Simulation summary

With r²SCAN, we obtain for Al-vacancy-assisted migration of Al-site Ca in zinc-blende aluminum arsenide (charge state -4) (remark: The guest and the vacancy have formal charges of one sign, so they may repel, and be kept together only by the definition; In r2SCAN a form with the empty site further from the guest, or the host further rearranged, lies up to 0.1 eV below the lowest compact form; The r2SCAN search in 216 sites also met a path whose top is at only about 1.5 eV) a 3D migration energy barrier Em of 1.88 eV.
With HSE, we obtain for Ag hopping between interstitial positions in rhombohedral LAO (charge state +2, unpaired electrons: 1) a 3D migration energy barrier Em of 1.72 eV.